{"formula": "reaction (MeCp)* → cyclo[C(CH2)CHCHCHCH]* + H* on Ru(0001)", "xc": "harmonic transition-state theory on r²SCAN+rVV10//rev-vdW-DF2", "remark": "the same calculation in rev-vdW-DF2 missed its lab check on barriers", "log10 of the rate constant of the forward reaction in s⁻¹ at 200 °C": 12.0, "log10 of the rate constant of the forward reaction in s⁻¹ at 300 °C": 12.1, "log10 of the rate constant of the forward reaction in s⁻¹ at 400 °C": 12.3, "log10 of the site-normalized backward rate constant in s⁻¹ at unit coverages, 300 °C": 6.1}
{"formula": "Si–Br bond scission in adsorbed SiBr on Mo(110) with a Si precoverage of 14.3 × 10^14 cm⁻²", "case": "1.12 nm² cell", "xc": "harmonic transition-state theory on rev-vdW-DF2", "remark": "this method missed its lab check on clean surfaces' barriers; the surface itself rearranges; a lower path, on which other bonds change too, may exist", "log10 of the rate constant of the forward reaction in s⁻¹ at 200 °C": 5.6, "log10 of the rate constant of the forward reaction in s⁻¹ at 300 °C": 6.8, "log10 of the rate constant of the forward reaction in s⁻¹ at 400 °C": 7.7}
{"formula": "SiF* + H* -> HF* + Si* step on the Rh(111) slab", "xc": "harmonic transition-state theory on RPBE//rev-vdW-DF2", "log10(kf/s⁻¹) at 200 °C, per site at unit coverages": -10.8, "log10(kf/s⁻¹) at 300 °C, per site at unit coverages": -6.5, "log10(kf/s⁻¹) at 400 °C, per site at unit coverages": -3.5, "log10 of the site-normalized backward rate constant in s⁻¹ at unit coverages, 300 °C": 8.1}
{"formula": "surface decomposition of AlH2(CH3O)* to AlH(CH3O)* + H* on the Al termination of Al3Ta(110)", "xc": "harmonic transition-state theory on RPBE//rev-vdW-DF2", "log10 of the rate constant of the forward reaction in s⁻¹ at 200 °C": 6.8, "log10 of the rate constant of the forward reaction in s⁻¹ at 300 °C": 8.0, "log10 of the rate constant of the forward reaction in s⁻¹ at 400 °C": 8.9, "log10 γ at 300 °C, γ = reaction probability per gas-surface collision": 0.0}
{"formula": "the reaction Mo(NH2)Cl2* → Mo(HCl)(NH)Cl* on Mo/N-terminated β-Mo2N(001)", "xc": "harmonic transition-state theory on r²SCAN+rVV10//rev-vdW-DF2", "remark": "the same calculation in rev-vdW-DF2 missed its lab check on barriers; only an estimate, as no saddle converged", "log10 of the rate constant of the forward reaction in s⁻¹ at 200 °C": -10.1, "log10 of the rate constant of the forward reaction in s⁻¹ at 300 °C": -5.9, "log10 of the rate constant of the forward reaction in s⁻¹ at 400 °C": -2.9, "300 °C reverse rate constant, log10(k/s⁻¹)": 8.3}
{"formula": "breakdown of CH3C(O)NC already adsorbed on iridium (111) into CH3CO* and CN*", "xc": "harmonic transition-state theory on optB88-vdW//rev-vdW-DF2", "remark": "the same calculation in rev-vdW-DF2 missed its lab check on barriers", "log10 of the rate constant of the forward reaction in s⁻¹ at 200 °C": 1.0, "log10 of the rate constant of the forward reaction in s⁻¹ at 300 °C": 2.9, "log10 of the rate constant of the forward reaction in s⁻¹ at 400 °C": 4.3, "log10 of the site-normalized backward rate constant in s⁻¹ at unit coverages, 300 °C": 4.2}
{"formula": "the reaction Al(CH3CH(CH2)CH3)Br* → Al(CH3CH(CH2)CH3)* + Br* on Al-terminated Al3Ti(110)", "xc": "harmonic transition-state theory on rev-vdW-DF2", "remark": "this method missed its lab check on barriers", "log10 of the rate constant of the forward reaction in s⁻¹ at 200 °C": 10.6, "log10 of the rate constant of the forward reaction in s⁻¹ at 300 °C": 10.9, "log10 of the rate constant of the forward reaction in s⁻¹ at 400 °C": 11.1, "log10 of the site-normalized backward rate constant in s⁻¹ at unit coverages, 300 °C": 12.6}
{"formula": "surface decomposition of SiFCH3* to SiCH3* + F* on the Si termination of Mo3Si(110)", "xc": "harmonic transition-state theory on r²SCAN+rVV10//rev-vdW-DF2", "remark": "the same calculation in rev-vdW-DF2 missed its lab check on barriers", "log10 of the rate constant of the forward reaction in s⁻¹ at 200 °C": 7.0, "log10 of the rate constant of the forward reaction in s⁻¹ at 300 °C": 7.9, "log10 of the rate constant of the forward reaction in s⁻¹ at 400 °C": 8.6, "log10 of the site-normalized backward rate constant in s⁻¹ at unit coverages, 300 °C": 6.8}
{"formula": "iodine transfer from adsorbed SiHI2 to the Si-terminated TiSi(210) surface (b < c < a setting) to form adsorbed SiHI", "xc": "harmonic transition-state theory on r²SCAN+rVV10//rev-vdW-DF2", "remark": "the same calculation in rev-vdW-DF2 missed its lab check on barriers; a bond is so stretched that an adsorbate may be little more than its pieces; the path may not begin at the reactant's pose", "log10 of the rate constant of the forward reaction in s⁻¹ at 200 °C": 11.9, "log10 of the rate constant of the forward reaction in s⁻¹ at 300 °C": 12.1, "log10 of the rate constant of the forward reaction in s⁻¹ at 400 °C": 12.2}
{"formula": "reaction Cu(acac)2* → Cu(CH3C(O)CHC(CH2)O)(acac)* + H* on Al-terminated θ-CuAl2(001) precovered with 2.7 C2H5 per nm²", "case": "1.83 nm² cell, acac: acetylacetonate", "xc": "harmonic transition-state theory on r²SCAN+rVV10//rev-vdW-DF2", "remark": "the same calculation in rev-vdW-DF2 missed its lab check on clean surfaces' barriers; the surface itself rearranges; a bond is so stretched that an adsorbate may be little more than its pieces; it may split as it lands; may be too fast, as any rise to the separated fragments isn't counted", "log10 of the rate constant of the forward reaction in s⁻¹ at 200 °C": 5.2, "log10 of the rate constant of the forward reaction in s⁻¹ at 300 °C": 6.5, "log10 of the rate constant of the forward reaction in s⁻¹ at 400 °C": 7.5}